First-principles data

Crystal; Symmetry; Method; Bulk modulus B_0 [GPa]; experimental value
Mn-Fe-Rh compound MnFeRh2; Fm-3m, cubic; PBEsol; 200; -
ordered Sr0.5Ca0.5SnO3; Fm-3m, cubic; rigid-ion Morse (force field); 157; -
ThAsTe; P4/nmm, tetragonal; r2SCAN; 78; -
ZnAlGaSe4 (zinc aluminum gallium selenide); I-4, tetragonal; PBEsol; 42; -
YSc2Al3N6 (yttrium scandium aluminum nitride); P2/m, monoclinic; PET-MAD-S 1.6 (machine-learned potential); 177; -
Ni-Cu-Sn compound Ni2CuSn; Ama2, orthorhombic; MACE-MPA-0 (machine-learned potential); 140; -
InGa5P3As3; P31m, trigonal; PBE; 65; -
In3GaN4; P-43m; PBE; 131; -
Ag2CuSn; Pmn21; PET-OMat-S (machine-learned potential); 81; -
V-Pt-Ni compound VPtNi; Imm2, orthorhombic; PET-OMat-S (machine-learned potential); 222; -
tungsten trioxide; Cmcm, orthorhombic; PBEsol; 166; WO3 (P21/c): bulk modulus 27 GPa
ordered BiSbSe0.75S0.75Te1.5; Pm, monoclinic; PET-OMAD-S+D3(BJ) (machine-learned potential); 48; -
Na3Ag2Cl5; C2/m; SevenNet-l3i5+D3(BJ) (machine-learned potential); 35; -
TiSnGeSiO8; P1, triclinic; PBEsol; 11; -
Ga2Al2SiO8; C2/m, monoclinic; PBEsol; 182; -
ordered ZrSn0.5Si0.5O4; P-1, triclinic; rigid-ion Morse (force field); 252; -